First-principles data

isobutene adsorbed on α-cristobalite SiO2(101) with 4.9 single silanols per nm² (coverage 0.61 per nm², intact) was studied in ωB97M-V//r2SCAN+rVV10 (remark: the same calculation in r2SCAN+rVV10 missed its lab check), where its E$_{ads}$ (negative for stable adsorption) equals -0.52 eV.
BCl$_3$ adsorbed on F-terminated Si(100)-(2×1) with one F per dimer atom (intact molecule, surface coverage 0.85 nm^-2) was studied in rev-vdW-DF2//r2SCAN+rVV10 (remark: not checked against measurements; at best metastable, as a reacted form is lower in r2SCAN+rVV10), where its E$_{ads}$ (negative for stable adsorption) equals -0.23 eV.